{"formula": "Hg2Cd6S7Se", "sg": "P3m1, no. 156", "xc": "PET-OMAD-S (machine-learned potential)", "average volume per atom [Å^3/atom]": 25.3}
{"formula": "AgCu2SbS4", "sg": "I-42m, no. 121", "xc": "PET-MAD-S 1.6 (machine-learned potential)", "elastic stiffness coefficient c44 [GPa]": 29.61, "Poisson's ratio from the Hill-averaged bulk and shear moduli": 0.355, "aggregate compressional wave velocity V_P [km s⁻¹]": 4.499, "transverse sound velocity v_t of the polycrystalline aggregate [km s⁻¹]": 2.135, "Debye temperature derived from elastic moduli [K]": 259.8}
{"formula": "Fe6In2SnSb", "sg": "P-6m2", "case": "spins ferromagnetic", "xc": "r²SCAN", "net spin moment [μ_B/atom]": 1.56}
{"formula": "CoNi5", "sg": "Cmmm", "xc": "GGA-PBEsol", "net spin moment [μ_B/atom]": 0.80}
{"formula": "UPb", "sg": "Pm-3m, no. 221", "xc": "PBEsol+SOC", "net spin moment [μ_B/atom]": 1.50}
{"formula": "DyCuPb", "sg": "P4/nmm, no. 129", "xc": "r²SCAN", "net spin moment [μ_B/atom]": 1.65}
{"formula": "EuMgAl3", "sg": "I-4m2, no. 119", "xc": "r²SCAN", "net spin moment [μ_B/atom]": 1.41}
{"formula": "Cs2KGaF6", "sg": "Fm-3m", "case": "+1% uniaxial strain along [001]", "xc": "HSE", "ρ_calc [g/cm³]": 4.334, "nearest-neighbor distance averaged over all atoms [angstrom]": 2.246, "shortest Ga–neighbor distance in the first coordination shell [angstrom]": 1.914, "largest Ga–ligand distance in the first coordination shell [angstrom]": 1.922, "mean transverse normal strain [%]": -0.243}
{"formula": "Pt5CuSi", "sg": "P4/mmm", "xc": "r²SCAN", "D(E) averaged from about 0.2 eV below to about 0.2 eV above E_F [states/eV per atom]": 0.727, "VRH shear modulus G [GPa]": 76.58, "isotropic Young's modulus in the Voigt–Reuss–Hill (VRH) scheme [GPa]": 206.9, "elastic stiffness coefficient c11 [GPa]": 315.0, "elastic stiffness coefficient c12 [GPa]": 212.0, "elastic stiffness coefficient c13 [GPa]": 182.8}
{"formula": "LaNiNb2O7Br", "sg": "P4/mmm", "xc": "r²SCAN", "ρ_calc [g/cm³]": 5.463, "nearest-neighbor distance averaged over all atoms [angstrom]": 2.043, "a-axis lattice constant [angstrom]": 3.864, "lattice parameter c [angstrom]": 11.71, "mean Ni-site bond distance (CN = 2) [angstrom]": 1.805}
{"formula": "Ga13C2", "sg": "R-3m, no. 166", "xc": "HSE", "D(E) averaged from about 0.4 eV below to about 0.4 eV above E_F [states/eV per atom]": 0.260}
{"formula": "ZnCrF6", "sg": "R-3, no. 148", "xc": "r²SCAN-L", "largest local magnetic moment (spin contribution) [Bohr magnetons]": 1.853}
{"formula": "Zr5Se8", "sg": "R-3m, no. 166", "case": "in the Zr5S8 lattice", "xc": "r²SCAN", "nearest-neighbor distance averaged over all atoms [angstrom]": 2.607, "d_avg (Se site to first-shell neighbours) [angstrom]": 2.642}
{"formula": "Na2ZnSnSe4", "sg": "I-42m, no. 121", "case": "at p = 4 GPa", "xc": "DD-RSH-CAM", "theoretical direct gap E_g,dir [eV]": 2.883}
{"formula": "TiGe", "sg": "P-6m2", "case": "on the lattice of SnGe", "xc": "GGA-PBEsol", "D(E) averaged from about 0.2 eV below to about 0.2 eV above E_F [states/eV per atom]": 1.267, "avg. Fermi velocity v_F [10⁵ m/s]": 1.483, "spin polarization near E_F [%]": 7.42, "largest local magnetic moment (spin contribution) [Bohr magnetons]": 0.971}
{"formula": "Sc2AsBi", "sg": "P4/mmm, no. 123", "xc": "r²SCAN", "average volume per atom [Å^3/atom]": 24.0}
{"formula": "LiBrF6", "sg": "R-3m, no. 166", "xc": "PET-MAD-S 1.6 (machine-learned potential)", "elastic stiffness coefficient c11 [GPa]": 8.02, "elastic stiffness coefficient c12 [GPa]": 9.48, "elastic stiffness coefficient c13 [GPa]": 11.91, "elastic stiffness coefficient c33 [GPa]": 73.12, "elastic stiffness coefficient c44 [GPa]": 7.36}
{"formula": "TaMn2Ga", "sg": "P4/mmm, no. 123", "case": "+1.2% biaxial strain parallel to (001)", "xc": "LDA", "D(E) averaged from about 0.2 eV below to about 0.2 eV above E_F [states/eV per atom]": 0.778, "avg. Fermi velocity v_F [10⁵ m/s]": 2.372, "spin polarization near E_F [%]": -66.08, "largest local magnetic moment (spin contribution) [Bohr magnetons]": 1.002, "MAE per atom (> 0 for easy axis) [meV per atom]": 0.232, "MAE density (easy axis if positive) [MJ/m³]": 2.902}
{"formula": "B3N2As", "sg": "Fmm2, no. 42", "case": "in the B3N2P lattice", "xc": "r²SCAN+D3(BJ)", "nearest-neighbor distance averaged over all atoms [angstrom]": 1.494, "mean As-site bond distance (CN = 3) [angstrom]": 1.837}
{"formula": "Co2NiPd", "sg": "P4/nmm, no. 129", "xc": "r²SCAN", "net spin moment [μ_B/atom]": 1.20}
{"formula": "Fe5Co2Ni", "sg": "R3m, no. 160", "xc": "GGA-PBEsol", "net spin moment [μ_B/atom]": 2.10}
{"formula": "NaPuCO5", "sg": "P63/mmc, no. 194", "xc": "MACE-MPA-0 (machine-learned potential)", "elastic stiffness coefficient c44 [GPa]": 9.13, "Poisson's ratio from the Hill-averaged bulk and shear moduli": 0.341, "aggregate compressional wave velocity V_P [km s⁻¹]": 3.301, "transverse sound velocity v_t of the polycrystalline aggregate [km s⁻¹]": 1.623, "Debye temperature derived from elastic moduli [K]": 223.5}
{"formula": "As2S2Te", "sg": "I4/mmm, no. 139", "xc": "r²SCAN-L", "average volume per atom [Å^3/atom]": 22.4}
{"formula": "Lu2ZnNi2", "sg": "Immm, no. 71", "case": "-3% [100] uniaxial strain", "xc": "r²SCAN", "largest Lu–ligand distance in the first coordination shell [angstrom]": 3.418, "mean transverse normal strain [%]": 1.196}
{"formula": "SrIn", "sg": "R-3m, no. 166", "case": "relaxed from the CuPt structure type", "xc": "r²SCAN+D3(BJ)-ATM", "D(E) averaged from about 0.2 eV below to about 0.2 eV above E_F [states/eV per atom]": 0.840, "avg. Fermi velocity v_F [10⁵ m/s]": 5.365, "relative energy vs. the R-3m polymorph [meV per atom]": 155.5}
{"formula": "Zr2Fe3Ni", "sg": "R-3m, no. 166", "xc": "rVV10", "remark": "not the ground state", "D(E) averaged from about 0.2 eV below to about 0.2 eV above E_F [states/eV per atom]": 1.252, "spin polarization near E_F [%]": -14.66, "largest local magnetic moment (spin contribution) [Bohr magnetons]": 1.350}
{"formula": "Ti2Cu", "sg": "Fd-3m, no. 227", "xc": "GGA-PBEsol", "D(E) averaged from about 0.4 eV below to about 0.4 eV above E_F [states/eV per atom]": 1.344, "spin polarization near E_F [%]": 1.94, "largest local magnetic moment (spin contribution) [Bohr magnetons]": 0.192}
{"formula": "CaB2O4", "sg": "Cccm, no. 66", "xc": "r²SCAN", "VRH shear modulus G [GPa]": 76.45, "isotropic Young's modulus in the Voigt–Reuss–Hill (VRH) scheme [GPa]": 188.6, "Poisson's ratio from the Hill-averaged bulk and shear moduli": 0.234, "aggregate compressional wave velocity V_P [km s⁻¹]": 8.443, "transverse sound velocity v_t of the polycrystalline aggregate [km s⁻¹]": 4.977}
{"formula": "Ca2ScVO6", "sg": "P4/mmm", "xc": "PET-OMat-S (machine-learned potential)", "elastic stiffness coefficient c11 [GPa]": 285.6, "elastic stiffness coefficient c12 [GPa]": 82.42, "elastic stiffness coefficient c13 [GPa]": 75.44, "elastic stiffness coefficient c33 [GPa]": 300.2, "elastic stiffness coefficient c44 [GPa]": -218.0}
{"formula": "BaTiP2", "sg": "R-3m, no. 166", "xc": "GGA-PBEsol", "E_f [eV/atom]": -0.98}
{"formula": "Ba2AsBr", "sg": "R-3m, no. 166", "xc": "r²SCAN", "VRH shear modulus G [GPa]": 15.82, "isotropic Young's modulus in the Voigt–Reuss–Hill (VRH) scheme [GPa]": 39.78, "elastic stiffness coefficient c11 [GPa]": 53.25, "elastic stiffness coefficient c12 [GPa]": 16.61, "elastic stiffness coefficient c13 [GPa]": 18.24}
{"formula": "NiIn5", "sg": "P4/mmm, no. 123", "xc": "MACE-MPA-0 (machine-learned potential)", "average volume per atom [Å^3/atom]": 23.4}